{"formula": "[Al(H3SiO4)2(H2O)4]+ in aqueous media", "case": "octahedral, singlet, ligand bound by 2 O, protonated at O ×6; ligand, in any protonation state: silicate", "xc": "B3LYP-D4/C-PCM with no outer waters", "r(Al–O_lig) [Å]": 1.800, "distance from Al to the nearest coordinated water oxygen [Å]": 1.976, "maximum Al–O(water) bond length [Å]": 1.986}
{"formula": "dication [Al(NO2)(H2O)5]²⁺ in water", "case": "octahedral, singlet, ligand bound by 1 O; ligand, in any protonation state: nitrite", "xc": "B3LYP-D4/C-PCM with no outer waters", "r(Al–O_lig) [Å]": 1.876, "distance from Al to the nearest coordinated water oxygen [Å]": 1.900, "maximum Al–O(water) bond length [Å]": 1.927}